Simulation summary

When a Ga atom (neighbours O at 1.88, 1.93, 1.95, 1.95 and 1.98 Å; nearest metal Zn at 2.90 Å; 2.38 Å from the defect) at interstitial H (charge +1; as a hydroxyl; nearest metals Ga at 2.4 Å, In at 2.6 Å, Ga at 2.6 Å, In at 2.9 Å and In at 2.9 Å) in amorphous oxide with a metal composition of In:Ga:Zn = 3:1:1 is calculated with HSE06 on r²SCAN geometries (remark: such values missed their lab check; a learned potential made the glass), the nuclear quadrupole coupling constant C_Q of ⁷¹Ga is 16.4 MHz and the EFG asymmetry parameter η is 0.27.
When a Ga atom (bonded to 5 O at 1.82 to 2.01 Å) in amorphous In-Ga oxide (In:Ga = 1:5) (defect-free, quenched sample 5) is calculated with HSE06 on r²SCAN geometries (remark: such values missed their lab check; a learned potential made the glass), the nuclear quadrupole coupling constant C_Q of ⁷¹Ga is 21.2 MHz.
When a Ga atom (bonded to 4 O at 1.83 to 1.89 Å) (the 3rd highest in coupling of 3 such) in amorphous Ga-Zn-O with Ga:Zn = 1:1 (defect-free, quenched sample 7) is calculated with r2SCAN (remark: such values missed their lab check; a learned potential made the glass), the nuclear quadrupole coupling constant C_Q of ⁷¹Ga is 14.5 MHz and the EFG asymmetry parameter η is 0.09.
When a Ga atom (bonded to 4 O; to 5 O without the defect; 2.27 Å from the defect) at an O vacancy with one H 3.1 Å away (charge -1; as H on metal; the missing O was bonded to 1 In, 2 Ga and 1 Zn; the metals nearest to the vacant site are Zn at 1.6 Å, In at 2.0 Å, Ga at 2.3 Å, In at 3.2 Å and Ga at 3.4 Å) in underdense amorphous InGaZnO₄ of density 5.24 g/cm³ is calculated with LAK on r²SCAN geometries (remark: such values missed their lab check; a learned potential made the glass; it may ionize in a larger cell; metals trap two of the electrons, and in HSE06 such forms are almost never as stable as charge +1; the sign means little, as η is near 1), the nuclear quadrupole coupling constant C_Q of ⁷¹Ga is -11.8 MHz.
When a Ga atom (bonded to 4 O at 1.82 to 1.87 Å) (the lower in coupling of 2 such) in amorphous oxide with a metal composition of In:Ga:Zn = 1:4:1 (defect-free, quenched sample 8) is calculated with r2SCAN (remark: such values missed their lab check; a learned potential made the glass), the nuclear quadrupole coupling constant C_Q of ⁷¹Ga is -4.8 MHz and the EFG asymmetry parameter η is 0.87.
When a Ga atom (bonded to 4 O at 1.80 to 1.95 Å) in amorphous Ga-Zn-O with Ga:Zn = 2:1 (defect-free, quenched sample 7) is calculated with HSE06 on r²SCAN geometries (remark: such values missed their lab check; a learned potential made the glass), the nuclear quadrupole coupling constant C_Q of ⁷¹Ga is 21.8 MHz.
When a Ga atom (bonded to 4 O; 3.80 Å from the defect) at an O vacancy (charge 0; the missing O was bonded to 3 Ga; nearest metals Ga at 1.3 Å, Ga at 1.4 Å, Ga at 3.0 Å, Ga at 3.2 Å and Ga at 3.5 Å) in amorphous Ga-Zn-O with Ga:Zn = 5:1 is calculated with r2SCAN (remark: such values missed their lab check; a learned potential made the glass; includes a lasting rearrangement of the glass), the nuclear quadrupole coupling constant C_Q of ⁷¹Ga is 12.3 MHz and the EFG asymmetry parameter η is 0.59.
When a Ga atom (bonded to 4 O at 1.83 to 1.88 Å) (the lower in coupling of 2 such) in amorphous In-Ga-O with In:Ga = 1:2 (defect-free, quenched sample 3) is calculated with HSE06 on r²SCAN geometries (remark: such values missed their lab check; a learned potential made the glass), the nuclear quadrupole coupling constant C_Q of ⁷¹Ga is -11.4 MHz.
We ran HSE06 on r²SCAN geometries on a Ga atom (bonded to 5 O at 1.86 to 1.98 Å) in amorphous oxide with a metal composition of In:Ga:Zn = 3:2:1 (defect-free, quenched sample 7) (remark: such values missed their lab check; a learned potential made the glass; the sign means little, as η is near 1) and found that its nuclear quadrupole coupling constant C_Q of ⁷¹Ga is 8.8 MHz.
When a Ga atom (bonded to 5 O at 1.82 to 2.15 Å) in non-crystalline Ga₂O₃ (defect-free, quenched sample 6) is calculated with HSE06 on r²SCAN geometries (remark: such values missed their lab check; a learned potential made the glass), the nuclear quadrupole coupling constant C_Q of ⁷¹Ga is -22.2 MHz.
We ran r2SCAN on a Ga atom (bonded to 4 O; to 5 O without the defect; 3.48 Å from the defect) at interstitial H (charge -1; as H on metal; nearest metals Ga at 1.5 Å, Zn at 2.3 Å, Ga at 3.1 Å, Ga at 3.2 Å and Ga at 3.2 Å) in amorphous In-Ga-Zn oxide (In:Ga:Zn = 1:2:1) (remark: such values missed their lab check; a learned potential made the glass; usually not the lowest form at this charge) and found that its nuclear quadrupole coupling constant C_Q of ⁷¹Ga is 24.7 MHz and its EFG asymmetry parameter η is 0.76.
When a Ga atom (bonded to 6 O at 1.93 to 2.30 Å) in amorphous In-Ga-O with In:Ga = 2:1 (defect-free, quenched sample 8) is calculated with HSE06 on r²SCAN geometries (remark: such values missed their lab check; a learned potential made the glass), the nuclear quadrupole coupling constant C_Q of ⁷¹Ga is 21.3 MHz.
We ran HSE06 on r²SCAN geometries on a Ga atom (neighbours O at 1.82, 1.83 and 1.86 Å; H at 1.64 Å; nearest metal Ga at 3.01 Å; 1.64 Å from the defect) at an O vacancy holding two H (charge +2; as one H on metal and a hydroxyl; the missing O was bonded to 1 In and 2 Ga; nearest metals Ga at 1.9 Å, In at 1.9 Å, Ga at 3.1 Å, Ga at 3.2 Å and Ga at 3.6 Å) in amorphous In-Ga-Zn oxide (In:Ga:Zn = 2:3:1) (remark: such values missed their lab check; a learned potential made the glass; includes a lasting rearrangement of the glass) and found that its nuclear quadrupole coupling constant C_Q of ⁷¹Ga is 12.2 MHz and its EFG asymmetry parameter η is 0.27.
We ran r2SCAN on a Ga atom (bonded to 4 O; 2.40 Å from the defect) at interstitial H (charge +1; as a hydroxyl; nearest metals Zn at 2.4 Å, Ga at 2.4 Å, Zn at 2.5 Å, Zn at 2.7 Å and Ga at 2.9 Å) in amorphous Ga-Zn oxide (Ga:Zn = 1:2) (remark: such values missed their lab check; a learned potential made the glass) and found that its nuclear quadrupole coupling constant C_Q of ⁷¹Ga is -21.8 MHz and its EFG asymmetry parameter η is 0.12.
When a Ga atom (bonded to 5 O; 2.02 Å from the defect) at an O vacancy (charge +2; the missing O was bonded to 2 Ga and 1 Zn; nearest metals Ga at 2.0 Å, Zn at 2.2 Å, Ga at 2.2 Å, Ga at 2.9 Å and Ga at 2.9 Å) in amorphous In-Ga-Zn oxide (In:Ga:Zn = 1:3:2) is calculated with HSE06 on r²SCAN geometries (remark: such values missed their lab check; a learned potential made the glass), the nuclear quadrupole coupling constant C_Q of ⁷¹Ga is -16.5 MHz.
We ran HSE06 on r²SCAN geometries on a Ga atom (bonded to 4 O at 1.80 to 1.89 Å) (the 3rd highest in coupling of 3 such) in amorphous oxide with a metal composition of In:Ga:Zn = 2:1:2 (defect-free, quenched sample 6) (remark: such values missed their lab check; a learned potential made the glass) and found that its nuclear quadrupole coupling constant C_Q of ⁷¹Ga is 10.8 MHz.